Calculated properties

We ran r2SCAN+rVV10 on TlSrSbI6 (P312, No. 149) and found that its electrons per atom (filled shells, I 5p) is 5.4 and its band centre from the valence band top (filled shells, I 5p) is -1.68 eV.
When ScNbCoRu (P4mm, No. 99) is calculated with r2SCAN meta-GGA, the electrons per atom (filled shells, Sc 3d) is 1.9, the band centre from the Fermi level (filled shells, Sc 3d) is -2.05 eV, the electrons per atom (filled shells, Nb 4d) is 4.2, the band centre from the Fermi level (filled shells, Nb 4d) is -2.90 eV, the electrons per atom (filled shells, Co 3d) is 7.7 and the band centre from the Fermi level (filled shells, Co 3d) is -2.35 eV.